Task: estimate the r²SCAN+U result for tetragonal K2MgCrF6 [No. 123].
Answer: crystallographic density Dx 3.28 g/cm³ and signed distance to the hull of all other phases (positive above) 38 meV per atom

Q: What does r²SCAN give for Ba4Fe3CrO8 [P-4]?
A: The crystallographic density Dx is 6.05 g/cm³, the signed distance to the hull of all other phases (positive above) is 262 meV per atom and the atomisation energy per atom is 5.09 eV per atom.

Task: estimate the r²SCAN result for tetragonal Ag2BeSiS4 [No. 82].
Answer: ΔHf -0.66 eV per atom

Q: What does r²SCAN give for tetragonal Ba3OsON4 [No. 140]?
A: The proportion of oxygen p states at the valence band edge is 72 %.